Calculated properties

[optPBE-vdW] Sn2Se2S (Pm, #6): formation energy = -0.42 eV per atom
[DFT-LDA] TiAuIn (P63/mmc, #194): formation energy = -0.32 eV per atom
[WC] WAg2Cu (P4/mmm, #123) (remark: doubtful: it includes the strain energy of another functional's geometry): formation energy = 0.40 eV per atom
[DFT (PBEsol)] K6Ag2IBr3 (C2, #5): formation energy = -1.07 eV per atom
[r²SCAN+SOC] SrAg2SiSSe3 (P1, #1): formation energy = -0.91 eV per atom
[hybrid DFT (HSE06)] Ca2Ag3 (P-3m1): formation energy = -0.12 eV per atom
[DFT (PBEsol)] Ta2Co2Ir3Rh (Fmmm, #69): formation energy = -0.53 eV per atom
[DFT-LDA] LuRu2Ga2B (P4/mmm): formation energy = -0.54 eV per atom
[SevenNet-0 (machine-learned potential)] NbMo2Ru9 (P-3m1, #164): formation energy = -0.10 eV per atom
[MS-PBEl] HfTiGe (I4/mmm, #139): formation energy = -0.70 eV per atom
[optB88-vdW] W2Mo2Te5Se3 (Pm): formation energy = -0.29 eV per atom
[DFT (r2SCAN)] Ag2PbSe2Te (Cmc21, #36): formation energy = -0.15 eV per atom
[hybrid DFT (HSE06)] CsRbAuBr (F-43m, #216): formation energy = -1.05 eV per atom
[MACE-MPA-0 (machine-learned potential)] AgNi5 (Pmmm, #47): formation energy = 0.14 eV per atom
[vdW-DF3-opt2] Sr2Ag4AlPbGe2 (C2, #5) (remark: doubtful: it includes the strain energy of another functional's geometry): formation energy = -0.32 eV per atom
[DFT-LDA] CsRhF6 (R-3, #148) (remark: doubtful: it includes the strain energy of another functional's geometry): formation energy = -2.03 eV per atom
[optB88-vdW] Ag2Ga2Se3Te (C2, #5) (remark: doubtful: it includes the strain energy of another functional's geometry): formation energy = -0.37 eV per atom
[PBEsol+SOC] TaAs (I41md, #109) (remark: doubtful: it includes the strain energy of another functional's geometry): formation energy = -0.59 eV per atom
[DFT (r2SCAN)] CaPtN (P42/mmc, #131): formation energy = -0.85 eV per atom
[DFT (r2SCAN)] Ag2CaSnCl6 (R3, #146): formation energy = -1.39 eV per atom
[DFT-LDA] MgPb2SnS4 (P2/m, #10): formation energy = -0.76 eV per atom
[hybrid DFT (HSE06)] Ba2SrPd6Sn3 (C2/m, #12): formation energy = -0.84 eV per atom
[hybrid DFT (HSE06)] LaLuCu2O2Te2 (P4mm, #99): formation energy = -1.99 eV per atom
[DFT (PBEsol)] Ga5AlN4Sb2 (P3m1, #156): formation energy = -0.33 eV per atom